We ran transition-state theory on optB88-vdW//r2SCAN+rVV10 (no better than guessing on published processes) on the initial uptake of bis(ethylcyclopentadienyl)ruthenium after the inhibitor acetic acid (100 Pa; a layer with a one-molecule gap in each cell wherever it stays) on bare Ru(0001) as against amorphous SiO2 with 4.1 × 10¹⁴ OH/cm² (precursor at 10 Pa) (remark: r2SCAN+rVV10 missed its lab check on sticking probabilities; first steps on ideal surfaces, not a film's selectivity; one patch of a glass that a learned potential made; the slab has a lower form; this approach missed its lab check on selectivity; uptake on Ru(0001) is rough) and found that its log10 of the uptake rate on Ru(0001) over that on SiO2 (150 °C) is 10.0.